DFT results

low-density a-InGaZnO$_{4}$ model with ρ = 5.24 g·cm⁻³, O atom (neighbours Ga at 1.85 Å (which has 4 O), Zn at 1.98 Å (4 O), In at 2.17 Å (6 O)), quenched sample no. 8, free of defects, convolved with a 1 eV broadening function, energies calibrated on the observed peak of ZnO
functional: r2SCAN with a full core hole
remark: not checked against measurements; a learned potential made the glass
height of the only peak in the O K-edge absorption cross-section: 1.19 Mb